HSE06 ΔSCF gives a Si atom (bonded to 1 H at 1.46 Å and 3 O at 1.60 to 1.62 Å; bonded to the added H; 2.7 Å into the amorphous SiO2 from the interface) at interstitial H (charge -1; 4.1 Å into the amorphous SiO2 from the interface) in a stack of m-HfO<sub>2</sub>(001)/a-SiO<sub>2</sub> heterostructure (remark: atoms' shifts narrowly missed their lab check; one small model of the interface; the frozen core made Si's shifts 12% too large in test molecules) a Si 2p XPS peak shift toward higher binding energy from the average position inside the amorphous SiO<sub>2</sub> before the defect is introduced of -1.26 eV.
PBEsol ΔSCF on HSE06 geometries predicts that a Si atom (bonded to 2 O at 1.62 Å and 2 C at 1.78 to 1.91 Å; 2.6 Å from the defect's centre; 0.2 Å into the amorphous SiO2 from the interface) at Si on C's site (charge 0; 2.0 Å into the 4H-SiC from the interface) in a stack of SiO2 on 4H-SiC(11-20) (remark: atoms' shifts narrowly missed their lab check; one small model of the interface; the frozen core made Si's shifts 12% too large in test molecules) has a Si 2p chemical shift relative to the same atom in the absence of the defect of 0.13 eV, a contribution of initial-state effects to the silicon 2p XPS shift compared with the same atom without the defect of -0.09 eV and a final-state term of ΔE<sub>B</sub>(Si 2p) relative to the same atom in the defect-free model of 0.22 eV.